isolated slab with 8 metal-atom layers built from bulk ferroelectric Pca21 ZrO$_2$ in the (101) orientation, polar axis along c, under -3% biaxial strain, clean surfaces labeled by the as-cut polarization by r2SCAN+rVV10 (remark: not checked against measurements; the film left that phase as it relaxed, and what it became depends on the search) → cation Bader charge averaged over cation layer 1 (layer 1 at the positive polar face) 2.61 e, cation Bader charge averaged over cation layer 2 (layer 1 at the positive polar face) 2.66 e, cation Bader charge averaged over cation layer 3 (layer 1 at the positive polar face) 2.68 e, cation Bader charge averaged over cation layer 4 (layer 1 at the positive polar face) 2.68 e, cation Bader charge averaged over cation layer 5 (layer 1 at the positive polar face) 2.68 e, cation Bader charge averaged over cation layer 6 (layer 1 at the positive polar face) 2.68 e
isolated slab with 6 metal-atom layers built from bulk ferroelectric Pca21 Hf$_{0.5}$Zr$_{0.5}$O$_2$ in the (010) orientation, P ∥ c, alternating Hf/Zr planes, ε$_{biaxial}$ = -3%, clean by r2SCAN+rVV10 (remark: not checked against measurements) → average cation Bader charge in cation layer 1 from the surface (averaged over both surfaces) 2.59 e, average cation Bader charge in cation layer 2 from the surface (averaged over both surfaces) 2.65 e, average cation Bader charge in cation layer 3 from the surface (averaged over both surfaces) 2.66 e
isolated slab with 6 metal-atom layers built from bulk ferroelectric Pca21 HfO$_2$ in the (001) orientation, polar c axis, 1 O replaced by N on the positive surface and 1 by F on the negative surface per 26 Å² cell by r2SCAN+rVV10 (remark: not checked against measurements) → cation Bader charge averaged over cation layer 1 (layer 1 at the positive polar face) 2.49 e, cation Bader charge averaged over cation layer 2 (layer 1 at the positive polar face) 2.59 e, cation Bader charge averaged over cation layer 3 (layer 1 at the positive polar face) 2.66 e, cation Bader charge averaged over cation layer 4 (layer 1 at the positive polar face) 2.66 e, cation Bader charge averaged over cation layer 5 (layer 1 at the positive polar face) 2.66 e, cation Bader charge averaged over cation layer 6 (layer 1 at the positive polar face) 2.64 e
unsupported w-GaN(11$\bar{2}$0) film (P6_3mc, 10 cation layers), with 3 adsorbed H$_2$O per face in a 29 Å² surface unit cell by r2SCAN+rVV10 (remark: not checked against measurements; some molecules are loosely bound and turn easily; sensitive to the arrangement of H) → ⟨q$_{Bader}$⟩ of cations in cation layer 1 (numbered from the higher-E$_{vac}$ side) 1.78 e, ⟨q$_{Bader}$⟩ of cations in cation layer 2 (numbered from the higher-E$_{vac}$ side) 1.66 e, ⟨q$_{Bader}$⟩ of cations in cation layer 3 (numbered from the higher-E$_{vac}$ side) 1.62 e, ⟨q$_{Bader}$⟩ of cations in cation layer 4 (numbered from the higher-E$_{vac}$ side) 1.62 e, ⟨q$_{Bader}$⟩ of cations in cation layer 5 (numbered from the higher-E$_{vac}$ side) 1.62 e, ⟨q$_{Bader}$⟩ of cations in cation layer 6 (numbered from the higher-E$_{vac}$ side) 1.62 e
free-standing α-Ga$_2$O$_3$(11$\bar{2}$0) slab (corundum, R$\bar{3}$c) with 6 cation layers, reference cell for hkl: 5.0 × 5.0 × 13.4 Å, adsorbate loading per face: 4 H$_2$O per 39 Å² by r2SCAN+rVV10 (remark: not checked against measurements; some molecules are loosely bound and turn easily; sensitive to the arrangement of H) → ⟨q$_{Bader}$⟩ of cations in cation layer 1 (numbered from the higher-E$_{vac}$ side) 1.99 e, ⟨q$_{Bader}$⟩ of cations in cation layer 2 (numbered from the higher-E$_{vac}$ side) 1.98 e, ⟨q$_{Bader}$⟩ of cations in cation layer 3 (numbered from the higher-E$_{vac}$ side) 1.98 e, ⟨q$_{Bader}$⟩ of cations in cation layer 4 (numbered from the higher-E$_{vac}$ side) 1.98 e, ⟨q$_{Bader}$⟩ of cations in cation layer 5 (numbered from the higher-E$_{vac}$ side) 1.98 e, ⟨q$_{Bader}$⟩ of cations in cation layer 6 (numbered from the higher-E$_{vac}$ side) 1.99 e
freestanding anatase (I41/amd) TiO$_2$ (101) slab with 4 cation layers, 2×1 cell, with 2 × (O replaced by 2 F) on each face per 39 Å² cell by r2SCAN+rVV10 (remark: not checked against measurements) → average cation Bader charge in cation layer 1 from the surface (averaged over both surfaces) 2.39 e, average cation Bader charge in cation layer 2 from the surface (averaged over both surfaces) 2.36 e
free-standing (110) film of 10 cation layers cut from zinc blende (F-43m) AlN, orientation referred to a 4.4 Å × 4.4 Å × 4.4 Å cell, 2×2 periodic cell, after adsorption of 3 H$_2$O per 54 Å² on each face by r2SCAN+rVV10 (remark: not checked against measurements) → average cation Bader charge in cation layer 1 from the surface (averaged over both surfaces) 2.43 e, average cation Bader charge in cation layer 2 from the surface (averaged over both surfaces) 2.42 e, average cation Bader charge in cation layer 3 from the surface (averaged over both surfaces) 2.40 e, average cation Bader charge in cation layer 4 from the surface (averaged over both surfaces) 2.41 e, average cation Bader charge in cation layer 5 from the surface (averaged over both surfaces) 2.41 e
free-standing α-Al$_2$O$_3$(0001) slab (corundum, R$\bar{3}$c) with 8 cation layers, reference cell for hkl: 4.8 × 4.8 × 13.0 Å, adsorbate loading per face: 1 H$_2$O per 20 Å² by r2SCAN+rVV10 (remark: not checked against measurements) → average cation Bader charge in cation layer 1 from the surface (averaged over both surfaces) 2.50 e, average cation Bader charge in cation layer 2 from the surface (averaged over both surfaces) 2.52 e, average cation Bader charge in cation layer 3 from the surface (averaged over both surfaces) 2.52 e, average cation Bader charge in cation layer 4 from the surface (averaged over both surfaces) 2.52 e